Calculated properties

compound & system & theory & remark & n-type Schottky barrier shift at the top interface with respect to the stoichiometric case [eV] \\
\hline
wurtzite Al0.67Sc0.33N(0001) capacitor with short-circuited Pt(111) electrodes & 8 cation planes thick, ordered alloy with zigzag chains of the rarer cation, fcc Pt strained to fit the film, abrupt single-domain model, with 1/3 H added for each outermost cation at its top interface, polarized toward the top interface & LDA on r2SCAN+rVV10 geometries & not checked against measurements & -0.07 \\
a shorted capacitor of polar (Pca21) Hf0.5Zr0.5O2 (001) between W(110) electrodes & 8 cation planes thick, ordered alloy, bcc W strained to fit the film, abrupt single-domain model, polarization counted from cubic fluorite, with Ti in place of all the outermost cations at its top interface, polarized away from the top interface & LDA on r2SCAN+rVV10 geometries & not checked against measurements & 0.19 \\